Mo(110)-(2×1)-O (0.5 ML, threefold hollow sites), reaction RuCp2 → C10H9Ru* + H* (by C-H scission, with the H going to the surface's O; RuCp2 = bis(cyclopentadienyl)ruthenium), cell footprint 1.12 nm² by optB88-vdW//r²SCAN+rVV10 (remark: r2SCAN+rVV10 missed its lab check on barriers) → activation barrier relative to the adsorbed state 0.71 eV, apparent barrier (transition state vs. separated reactants) -0.10 eV
amorphous MoO3 with 4.1 OH per nm² (a model of molybdenum's native oxide), carrying the product of O-H* + Ru(EtCp)(NC4H4) → O-Ru(EtCp)* + pyrrole, H2 adsorbed, 1.46 nm² cell by optB88-vdW//r²SCAN+rVV10 (remark: not checked against measurements; one patch of a glass that a learned potential made; the precursor's own reaction is doubtful) → adsorption energy of the intact molecule, negative when bound -0.13 eV
(0001) face of beta-Si3N4 with a mixed termination of 6.0 Cl and 6.0 NH per square nanometre, bis(cyclopentadienyl)ruthenium adsorbed, cell footprint 1.50 nm² by HSE06-D3(BJ)//r²SCAN+rVV10 (remark: not checked against measurements) → adsorption energy of the intact molecule, negative when bound -0.51 eV
methylated a-SiO2 slab modeling SiOCH, bearing 2.8 Si-CH3 groups and 1.4 OH groups per nm², (1,3-cyclohexadiene)(methylcyclopentadienyl)iridium adsorbed, cell footprint 1.45 nm² by transition-state theory on ωB97M-V//r²SCAN+rVV10 (remark: not checked against measurements; one patch of a glass that a learned potential made; the slab may have a lower form) → activation energy of non-dissociative desorption at 250 °C (Arrhenius) 0.76 eV, log10 of the molecular desorption rate constant in s⁻¹ at 150 °C 8.7, log10 of the molecular desorption rate constant in s⁻¹ at 250 °C 10.4, log10 of the molecular desorption rate constant in s⁻¹ at 350 °C 11.6, log10 of the molecular desorption rate constant in s⁻¹ at 450 °C 12.4
amorphous Al2O3 with 7.2 OH per nm², reaction O-[C5H10F3Si]* + MoCl5 → O-MoCl4* + [C5H10F3Si]Cl at a full inhibitor layer of (dimethylamino)dimethyl(3,3,3-trifluoropropyl)silane (bound by SiMe2(C2H4CF3)(NMe2) + H* → SiC5H10F3* + C2H7N; 1.8 per nm²), 1.11 nm² cell, gas at 10 Pa by transition-state theory on r²SCAN+rVV10 (remark: not checked against measurements; a higher saddle may lie on the way; an unconfirmed saddle; one patch of a glass that a learned potential made; other bonds change too; the slab has a lower form; with estimated vibrations) → common logarithm of the net per-site reaction rate in s⁻¹ at 250 °C, competition from other reactions ignored -7.2, common logarithm of the net per-site reaction rate in s⁻¹ at 400 °C, competition from other reactions ignored -6.1, common logarithm of the net per-site reaction rate in s⁻¹ at 550 °C, competition from other reactions ignored -5.5
pristine (100) surface of TiN, reaction [C2H5S]* + Ru(tmm)(CO)3 → [C2H5S]Ru(tmm)(CO)2* + CO (Ru(tmm)(CO)3 = tricarbonyl(trimethylenemethane)ruthenium) at a full inhibitor layer of diethyl sulfide (bound by Et2S → C2H5S* + C2H5*; 2.2 per nm²), cell footprint 1.78 nm² by r²SCAN+rVV10 (remark: not checked against measurements; a higher saddle may lie on the way; an unconfirmed saddle) → apparent barrier (transition state vs. separated reactants) 0.86 eV, activation barrier relative to the adsorbed state 1.78 eV
hydroxylated (-111) surface of monoclinic HfO2 with terminal and bridging OH coverages of 2.3 and 2.3 nm⁻², respectively, reaction O-H* + Hf(NMe2)4 → O-Hf(NMe2)3* + HNMe2 (Hf(NMe2)4 = tetrakis(dimethylamido)hafnium) at a full inhibitor layer of aniline (bound by aniline + OH* → C6H6N* + H2O; 4.6 per nm²), less one molecule per cell,, cell footprint 1.31 nm², gas pressure set to 10 Pa by transition-state theory on ωB97M-V//r²SCAN+rVV10 (remark: not checked against measurements; a higher saddle may lie on the way; from a constrained structure, not a true saddle; with estimated vibrations) → Arrhenius activation energy at 250 °C, relative to the adsorbed state 3.55 eV, log k (base 10, k in s⁻¹) for the surface reaction from the adsorbed state at 250 °C -27.6, log10 γ (γ = reaction probability per collision) at 250 °C -39.4
bare W(110) surface, reaction C6H5* + H2 → C6H6 + H* at a full inhibitor layer of C6H6 (bound by C6H6 → C6H5* + ½ H2; 2.7 per nm²), cell footprint 1.48 nm² by optB88-vdW//r²SCAN+rVV10 (remark: r2SCAN+rVV10 missed its lab check on layers' densities and losses) → final-state energy with products adsorbed, relative to reactants at infinite separation -0.92 eV, reaction energy to the fully separated products, referenced to the separated reactants 1.03 eV, desorption energy of the gaseous by-product 1.95 eV
bare Cu(111) surface, reaction [C4H9S]* + Ta(NtBu)(NMe2)3 → NMe2* + [C4H9S]Ta(NtBu)(NMe2)2 (Ta(NtBu)(NMe2)3 = (tert-butylimido)tris(dimethylamido)tantalum) at a full inhibitor layer of butanethiol (bound by BuSH → C4H9S* + ½ H2; 6.1 per nm²), cell footprint 1.48 nm² by rev-vdW-DF2//r²SCAN+rVV10 (remark: not checked against measurements; a surface atom is drawn up, over an unknown barrier; an inhibitor lifts off the surface, over an unknown barrier; from a constrained structure, not a true saddle) → apparent barrier (transition state vs. separated reactants) 2.43 eV, activation barrier relative to the adsorbed state 2.96 eV
native oxide of Co metal (wurtzite CoO(0001) model, 5.7 bridging OH groups per nm²), HfCl4 adsorbed on a full inhibitor layer of butanethiol (bound by BuSH + OH* → C4H9S* + H2O; 5.7 per nm²), less one molecule per cell,, cell footprint 1.40 nm² by transition-state theory on r²SCAN+rVV10 (remark: not checked against measurements; with estimated vibrations) → log10 of the prefactor of molecular desorption in s⁻¹ at 250 °C 17.9, log10 of the molecular desorption rate constant in s⁻¹ at 150 °C 6.1, log10 of the molecular desorption rate constant in s⁻¹ at 250 °C 8.4, log10 of the molecular desorption rate constant in s⁻¹ at 350 °C 9.9
bare Ru(0001) surface, reaction C6H18NSi2* + H2 → SiMe3(NHSiMe3) + H* at a full inhibitor layer of hexamethyldisilazane (bound by SiMe3(NHSiMe3) → Si2C6H18N* + ½ H2; 1.9 per nm²), cell footprint 1.57 nm² by optB88-vdW//r²SCAN+rVV10 (remark: r2SCAN+rVV10 missed its lab check on layers' densities and losses) → final-state energy with products adsorbed, relative to reactants at infinite separation -0.57 eV, reaction energy to the fully separated products, referenced to the separated reactants 0.70 eV, desorption energy of the gaseous by-product 1.27 eV
disordered RuO2 layer on Ru(0001), with 3.8 OH per nm² (a model of ruthenium's native oxide), reaction hexyne → C6H10* (in which its C bonds to the surface's O; hexyne = 3-hexyne), cell footprint 1.57 nm² by optB88-vdW//r²SCAN+rVV10 (remark: not checked against measurements; its electronic state is in doubt; one patch of a glass that a learned potential made) → reaction energy to the adsorbed products relative to the separated reactants (annealed surface) -3.18 eV
Si(100)-(2×1), with one H on each dimer atom, carrying the product of Si-H* + Ru(C6H6)(chd) → Si-Ru(C6H6)(chd·H)*, reaction Ru(C6H6)(chd·H)* + H2 → RuH(C6H6)* + chd·H2, cell footprint 1.18 nm² by optB88-vdW//r²SCAN+rVV10 (remark: not checked against measurements) → reaction energy to the fully separated products, referenced to the separated reactants -0.33 eV